DFT results

GaB5P3As3 [P3m1]
functional: r2SCAN
formation enthalpy: -0.15 eV per atom

GeSiC2 [P-6m2]
functional: rev-vdW-DF2
average volume per atom: 15.1 A^3/atom

Nb3Co3Ge2Si [P-6]
functional: PBEsol
density of states N(E) averaged over approximately EF ± 0.2 eV: 0.874 states/eV per atom
electron spin polarization in an energy window around EF: -15.68 %
maximum site-projected spin moment: 0.164 μ_B

Sn2SiC [R3m], at 4 GPa
functional: rev-vdW-DF2
average volume per atom: 19.2 A^3/atom

orthorhombic Sb2Se3 [Pnma], +1% biaxial strain in the (100) plane
functional: r²SCAN+D3(BJ)
conduction-band effective mass: 0.40 m_0
observed: unstrained Sb2Se3 (Pnma): electron mass 2.2 m_e

Al2PSb [R3m]
functional: SCAN
remark: doubtful: it includes the strain energy of another functional's geometry
formation enthalpy: -0.38 eV per atom

MnVAs2Br2 [Pm], at 1.5 GPa
functional: PBEsol
net magnetization: 0.62 μB/atom

tantalum tungsten silicide (TaWSi4) [Cmmm], on the lattice of VWSi4
functional: r2SCAN
density of states N(E) averaged over approximately EF ± 0.2 eV: 0.211 states/eV per atom

Cu-Al compound CuAl3 [R-3m]
functional: MACE-MPA-0 (machine-learned potential)
formation enthalpy: -0.06 eV per atom

indium gallium telluride (InGaTe2) [I222], +1.6% biaxial strain in the (001) plane
functional: PBE
average volume per atom: 31.8 A^3/atom

tin zirconium titanium oxide (Sn2ZrTiO6) [Fm-3m]
functional: r2SCAN
average volume per atom: 13.1 A^3/atom

Zr2CB [P4/mmm], on the lattice of Zr2CN
functional: revPBE
density of states N(E) averaged over approximately EF ± 0.2 eV: 0.315 states/eV per atom
average vF: 7.406 10⁵ m/s